- gas-phase dissociative ionization e⁻ + HfH(NMe2)2 → HfH(NMe2) + NMe2⁺ + 2 e⁻: B2GP-PLYP-D3(BJ)//ωB97X-D3(BJ) (remark: not checked against measurements; the spin-orbit correction may lower a closed shell slightly too much; a ground state's spin is unsure; the ion is taken intact, though it has a lower isomer) E_th (thermochemical, 0 K) 12.89 eV
- loss of O⁻ from OsOF3 on gas-phase electron attachment to leave neutral OsF3: ωB97M-V//ωB97X-D3(BJ) (remark: not checked against measurements; unsure, as CCSD(T) disagrees) E_th (thermochemical, 0 K) 3.64 eV
- SbF3⁻ + O dissociation channel of electron attachment to an isolated SbOF3 molecule: PBE0-D3(BJ)//ωB97X-D3(BJ) (remark: not checked against measurements) E_th (thermochemical, 0 K) 0.74 eV
- gas-phase dissociative electron attachment e⁻ + Sb(vinyl)3 → Sb(vinyl)2⁻ + C2H3: ωB97M-V//ωB97X-D3(BJ) (remark: not checked against measurements) E_th (thermochemical, 0 K) 1.41 eV
- gas-phase dissociative electron attachment e⁻ + Ni(CO)3(NMe3) → Ni(CO)2(NMe3)⁻ + CO: ωB97M-V//ωB97X-D3(BJ) (remark: not checked against measurements; the double hybrid and the other functionals disagree) E_th (thermochemical, 0 K) 1.16 eV
- gas-phase dissociative ionization e⁻ + BMe2(OH2) → BMe(OH2) + CH3⁺ + 2 e⁻: ωB97M-V//ωB97X-D3(BJ) (remark: not checked against measurements; a ligand is only loosely held, with no true bond) E_th (thermochemical, 0 K) 12.87 eV
- the gas-phase dissociative ionization e⁻ + Te(SiMe3)F → TeF + SiMe3⁺ + 2 e⁻: PBE0-D3(BJ)//ωB97X-D3(BJ) (remark: not checked against measurements) E_th (thermochemical, 0 K) 9.05 eV
- gas-phase dissociative ionization e⁻ + GaMe(SH) → GaMe⁺ + SH + 2 e⁻: CCSD(T)//ωB97X-D3(BJ) (remark: not checked against measurements) E_th (thermochemical, 0 K) 9.87 eV